Compound	Space group	System	Method	Remark	Result
HfZrVTe6	R3	-	r2SCAN+D3(BJ)-ATM	-	total magnetic moment per atom 0.19 μB/atom
CdHgZn<sub>2</sub>S<sub>4</sub>	P-42m	Ag substitutional on Zn (AgZn), 1-in-8 replacement	HSE06	-	calculated widest gap in the density of states around E<sub>F</sub> 1.793 eV; calculated ε(lowest unoccupied) − ε(highest occupied) 0.000 eV
ZrNb<sub>2</sub>Mo	P4/mmm	(110) surface, 9.1-Å-thick slab	PBEsol	-	electron work function 4.32 eV
CsCdInP<sub>2</sub>	C2/m	(100) surface, 6.8-Å-thick slab	sX-LDA	-	IP 3.81 eV
PbSn4S5	I4	(100) surface, 18.3 Å film	MS1	doubtful: it includes the strain energy of another functional's geometry	specific surface energy -0.01 J/m^2
Zr<sub>2</sub>InAl	P4/mmm	Si substitutional on Al (SiAl), 1-in-8 replacement	LDA	-	density of electronic states g(E) within roughly 0.4 eV on either side of the Fermi level 0.664 states/eV per atom
V<sub>3</sub>Ir	Fm-3m	(110) surface, 10.5-Å-thick slab	r2SCAN	-	avg. NN distance r<sub>NN</sub> 2.538 angstrom; film thickness t from the outermost nuclear positions 8.380 angstrom; minimum distance between any two atoms 2.491 angstrom
Sc<sub>4</sub>Ru<sub>7</sub>Ge<sub>6</sub>	Im-3m	Ir substitutional on Ru (IrRu) (6-fold site), 1-in-14 replacement	LDA	-	density of electronic states g(E) within roughly 0.4 eV on either side of the Fermi level 0.702 states/eV per atom
CaMg<sub>2</sub>Cu<sub>2</sub>	I4/mmm	Co substitutional on Cu (CoCu), 1-in-10 replacement	PBEsol	-	energy of substitution 0.86 eV
SeS<sub>7</sub>	P1	-	rev-vdW-DF2	-	m<sub>h</sub>* (harmonic average over directions) 1.067 m_0; mixing enthalpy (reference states: Se and S, both in space group C2221) 9.154 meV/atom
BaVNiP2	I-4m2	(100) surface, 3.9 Å film	PBEsol	-	IP 4.03 eV
Ca2CuO3	Immm	Li substituting for Cu, 1 in 5	rev-vdW-DF2	-	density of electronic states g(E) within roughly 0.4 eV on either side of the Fermi level 0.116 states/eV per atom
CrFe2Pd8	C2/m	(001) surface, 11.6 Å film	rMS-RPBEl	not the ground state; doubtful: it includes the strain energy of another functional's geometry	specific surface energy 1.71 J/m^2
In<sub>3</sub>Bi<sub>3</sub>Te<sub>2</sub>Se<sub>4</sub>	P1	-	LDA	doubtful: it includes the strain energy of another functional's geometry	energy relative to the composition-weighted average of InBiTe<sub>2</sub> and InBiSe<sub>2</sub> in their R3m forms 12.91 meV/atom
SnNi2Se3	P-3m1	-	rev-vdW-DF2	doubtful: it includes the strain energy of another functional's geometry	ΔH<sub>f</sub> -0.34 eV atom⁻¹
CuBC<sub>4</sub>N<sub>4</sub>	P-43m	Al substitutional on B (AlB), 1-in-4 replacement	r2SCAN-L	-	calculated widest gap in the density of states around E<sub>F</sub> 3.078 eV; calculated ε(lowest unoccupied) − ε(highest occupied) 3.078 eV
Cu<sub>2</sub>HfS<sub>2</sub>Se	C2/m	(001) surface, 19.9-Å-thick slab	TM	-	IP 4.55 eV
HfZrS<sub>2</sub>Se<sub>2</sub>	Cm	2D sheet, layer count 1	rVV10	-	IP 5.98 eV
SrRhZnIn	R3m	(11-20) surface, 4.4-Å-thick slab	optPBE-vdW	-	electron work function 3.28 eV
LaAuGe	P-6m2	-	HISS	-	density of electronic states g(E) within roughly 0.4 eV on either side of the Fermi level 0.415 states/eV per atom
Ga2NP	P-4m2	neutral N vacancy, 32-atom cell, from the pure elements	PBEsol	-	energy of formation 2.78 eV
BaAl<sub>2</sub>Sn<sub>2</sub>	P4/nmm	(100) surface, 7.6-Å-thick slab	r2SCAN	doubtful	density of electronic states g(E) within roughly 0.2 eV on either side of the Fermi level 0.339 states/eV per atom
HfZrTaS<sub>6</sub>	P3m1	-	r2SCAN+rVV10	-	a-axis length 3.558 angstrom; c-axis lattice parameter 17.65 angstrom
LaY<sub>4</sub>LuO<sub>9</sub>	Cm	N substitutional on O (NO) (next to 2 La and 3 Y), 1-in-27 replacement	HISS	-	calculated ε(lowest unoccupied) − ε(highest occupied) 3.212 eV; net spin magnetization integrated over the cell 1 μB; largest on-site spin moment 0.820 μB
Y3Rh2Ag	P4/mmm	(110) surface, 9.6 Å film	r2SCAN	-	specific surface energy 1.16 J/m^2
NbCo4Ag	F-43m	neutral H interstitial, 24-atom cell	r2SCAN	-	density of electronic states g(E) within roughly 0.4 eV on either side of the Fermi level 0.871 states/eV per atom; spin polarization near the Fermi level -44.95 %; net spin magnetization integrated over the cell 22.66 μB; largest on-site spin moment 1.810 μB
Pb<sub>6</sub>S<sub>2</sub>Se<sub>3</sub>Te	P-3m1	neutral native S interstitial (S<sub>i</sub>), 36-atom cell, chemical potentials of the pure elements	optB88-vdW	-	energy of formation 1.09 eV
Sc<sub>5</sub>Ag<sub>4</sub>Zn	P4/mmm	(110) surface, 7.2-Å-thick slab	PBEsol	-	electron work function 3.68 eV
TiW<sub>7</sub>	P-4m2	Hf substitutional on W (HfW) (site 2 of 3), 1-in-28 replacement	r2SCAN+SOC	-	density of electronic states g(E) within roughly 0.4 eV on either side of the Fermi level 0.643 states/eV per atom
Mo<sub>2</sub>CrRuN<sub>4</sub>	P-3m1	O substitutional on N (ON) (next to 3 Mo and 3 Ru), 1-in-16 replacement	mBEEF	doubtful: it includes the strain energy of another functional's geometry	energy of substitution -3.51 eV
Rh<sub>4</sub>CoNi<sub>5</sub>	C2/m	(100) surface, 6.4-Å-thick slab	HSE06	-	electron work function 4.27 eV
LuTeH	P-6m2	-	r2SCAN+D3(BJ)-ATM+SOC	-	calculated energy gap 1.63 eV